Formula & Space group & System & Theory & Remark & Result \\
\hline
an isolated pair of neutral Br and Ba atoms & - & lowest electronic state found, the interaction energy over the bare nuclei's repulsion & scalar-relativistic r2SCAN & not checked against measurements & screening function (1.3 Å apart) 0.00371; screening function (1.4 Å apart) 0.00279; screening function (1.5 Å apart) 0.00207; screening function (1.6 Å apart) 0.00150; screening function (1.8 Å apart) 0.000698; screening function (2 Å apart) 0.000203 \\
2H-tungsten disulfide & P6$_3$/mmc, no. 194 & (N$_{S}$ + N$_{S}$) complex, 2H polytype, at the measured lattice, charge 0, atom: W with 2 N at 2.01 Å and 4 S at 2.42 to 2.45 Å, 2.0 Å from the defect & PBEsol ΔSCF on r2SCAN geometries & such values missed their lab check, which had only other elements & core-level W 4f binding-energy shift (relative to the perfect crystal) 0.08 eV \\
α-cristobalite SiO2(101) with 4.9 single silanols per nm² & - & Hf atom (in C4H9Cl2HfO; bonded to O and 2 Cl, and to 2 O of the surface) of the adsorbed product of the step O-HfCl3* + tBuOH → O-HfCl2(OtBu)* + HCl (earlier: HfCl4 binds at O-H and loses Cl as HCl), coverage 0.61 per nm² & HSE06 ΔSCF on r2SCAN+rVV10 geometries & not checked against measurements; the product may have lower forms; less sure for a transition metal in a compound & core-level Hf 4f7/2 binding-energy shift (relative to Hf bonded to 4 Cl in gaseous HfCl4) -1.48 eV \\
the gas-phase dissociative electron attachment e⁻ + W(CO)3(NH3) → W(CO)3⁻ + NH3 & - & - & B2GP-PLYP-D3(BJ)//ωB97X-D3(BJ) & not checked against measurements & thermochemical threshold energy at 0 K -0.16 eV \\
a Si dangling bond (backed by three C) near the interface of SiO2 on the polar faces of 4H-SiC & - & 0.8 Å into the 4H-SiC from interface 1, the Si face, (0001), of 4H-SiC against SiO2, total charge 0, reaction: Si• + H2O → Si-OH + H & HISS & one path at one site in one model; the released atom ends up bonded, not free; not checked against measurements & energy of the initial state relative to the neutral dangling bond alone and H2O in the gas -0.31 eV; energy of the transition state relative to the neutral dangling bond alone and H2O in the gas 0.96 eV; energy of the final state relative to the neutral dangling bond alone and H2O in the gas -1.96 eV \\
uncovered (111) face of iridium & - & C atom (bonded to 3 C and Ru; one of 2 alike) of intact adsorbed Ru(EtCp)2, surface coverage 0.98 nm⁻² & PBEsol ΔSCF on r2SCAN+rVV10 geometries & not checked against measurements; partly dissociated, with a bond stretched by over 18%; at best metastable, as a reacted form is lower; the hole is probably overscreened in this small cell; a charge-transfer final state, so the main line may lie higher & core-level C 1s binding-energy shift (relative to C bonded to 3 C and Ru in gaseous Ru(EtCp)2, after adding the adsorbate-free surface's work function) 0.92 eV \\
Y$_2$BiO$_2$ & I4/mmm, no. 139 & geometry optimized at the r²SCAN level & r2SCAN with spin–orbit coupling & - & ballistic conductance per area (across the (001) plane) 0.0216 ×10¹⁵ S/m²; ballistic conductance per area (across the (100) plane) 0.284 ×10¹⁵ S/m²; ballistic conductance per area (across the (110) plane) 0.349 ×10¹⁵ S/m²; ballistic conductance per area (across the (101) plane) 0.273 ×10¹⁵ S/m²; ballistic conductance per area (across the (111) plane) 0.342 ×10¹⁵ S/m² \\
step Cu(CH$_3$)* + H* ⟶ CH$_4$* + Cu* on the Cu(111) slab & - & - & r2SCAN+rVV10//rev-vdW-DF2 & this method puts whole depositions too far uphill & reaction energy (each species adsorbed separately) -0.39 eV \\